Computed values

Ge2Si3C3 (P3m1, no. 156), +4.5% [11-20]/[1-100] shear strain
functional: DFT-r2SCAN
average nearest-neighbor distance: 1.977 Å
shortest center-to-vertex distance in the Si coordination polyhedron: 1.890 Å

InAl2GaP2Sb2 (Pm, no. 6), with the lattice vectors of InAl2GaAs2Sb2
functional: DFT-r2SCAN
average nearest-neighbor distance: 2.516 Å
average distance from the P site to its 4 nearest neighbors: 2.494 Å

Ag2Sn3 (P-3m1, no. 164), with the lattice vectors of Ag2In3
functional: DFT-r2SCAN
average nearest-neighbor distance: 2.829 Å
avg. 1NN shell distance (Sn site): 3.106 Å

IrN2 (P21/c, no. 14), uniaxial ε_[010] = +2.4%, ε_⊥ = 0
functional: DFT-HSE06
average nearest-neighbor distance: 1.626 Å
shortest center-to-vertex distance in the Ir coordination polyhedron: 2.035 Å
longest Ir–neighbour distance in the first coordination sphere: 2.155 Å